First-principles data

Within r2SCAN on HSE06 geometries, interstitial Si in zinc-blende SiGe [F-43m] (an ordered alloy, charge -1, spin 1/2, about C1 symmetry, nucleus: Si with 3 Ge at 2.34 to 2.56 Å and 1 Si at 2.46 Å, part of the defect, 2.55 Å from the atom with the most spin) (remark: the state is in doubt; probably depends on the cell's size; the isotropic part lacks core polarization) is found to have an isotropic ²⁹Si hyperfine parameter A_iso of -33.1 MHz and a ²⁹Si anisotropic hyperfine parameter b (with A∥ = a + 2b) of -19.1 MHz. The vacancy-arsenic pair (V_C–As_Si) in 4H-SiC (4H polytype, charge 0, spin 1/2, on the hexagonal site of Si and the quasi-cubic site of C, about Cs symmetry, nucleus: Si with 4 C at 1.88 to 1.89 Å, 3.05 Å from the atom with the most spin) was studied in DD-PBE0 on HSE06 geometries (remark: the isotropic part lacks core polarization), where its isotropic ²⁹Si hyperfine parameter A_iso equals -26.2 MHz and its ²⁹Si anisotropic hyperfine parameter b (with A∥ = a + 2b) equals -2.89 MHz. Within r2SCAN on HSE06 geometries, iron in an interstitial position in beta-Si3N4 [P6_3/m, hexagonal] (charge 0, spin 1, about S6 symmetry, nucleus: Si with 4 N at 1.73 to 1.74 Å, 5.76 Å from the atom with the most spin, mean of 6 alike) (remark: the isotropic part lacks core polarization) is found to have an isotropic ²⁹Si hyperfine parameter A_iso of 0.54 MHz and a ²⁹Si anisotropic hyperfine parameter b (with A∥ = a + 2b) of -0.09 MHz. The hydrogen-nitrogen pair (H_i–N_O) in Si2N2O [Cmc2_1, orthorhombic] (charge +1, spin 1/2, about Cs symmetry, nucleus: Si with 1 O at 1.62 Å and 3 N at 1.71 to 1.74 Å, 3.64 Å from the atom with the most spin, mean of 2 alike) was studied in PBEsol on HSE06 geometries (remark: the isotropic part lacks core polarization), where its isotropic ²⁹Si hyperfine parameter A_iso equals 5.11 MHz and its ²⁹Si anisotropic hyperfine parameter b (with A∥ = a + 2b) equals -0.10 MHz. The nitrogen-gold pair (N_Si–Au_Si) in diamond cubic Si [Fd-3m, cubic] (charge +1, spin 1/2, about C1 symmetry, nucleus: Si with 3 Si at 2.33 to 2.36 Å and 1 Au at 2.42 Å, with the most spin) was studied in PBEsol on HSE06 geometries (remark: the isotropic part lacks core polarization), where its isotropic ²⁹Si hyperfine parameter A_iso equals -46.3 MHz and its ²⁹Si anisotropic hyperfine parameter b (with A∥ = a + 2b) equals -18.9 MHz. Iron in an interstitial position in low quartz (SiO2) (charge +1, spin 3/2, about C2 symmetry, nucleus: Si with 4 O at 1.59 to 1.65 Å, 2.73 Å from the atom with the most spin) was studied in PBEsol on HSE06 geometries (remark: the isotropic part lacks core polarization), where its isotropic ²⁹Si hyperfine parameter A_iso equals 2.61 MHz and its ²⁹Si anisotropic hyperfine parameter b (with A∥ = a + 2b) equals -0.71 MHz.